1. AlSiO₃ (P-31m): HISS calculated smallest direct gap 8.033 eV
2. CsSnFBr₂ (010) surface (P2₁/m), 6.6 Å film: HISS+SOC (remark: doubtful: the cells may differ in a second way, such as a distortion that only some of them made, so their differences needn't come from the stated change) calculated smallest direct gap 4.506 eV
3. In2Al2NP3 (P3m1), (11-20) surface, 5.8 Å film: r2SCAN calculated smallest direct gap 1.388 eV
4. SnP₂O₆F₂ (P-3), 2D sheet, 1 layer: r2SCAN calculated smallest direct gap 5.901 eV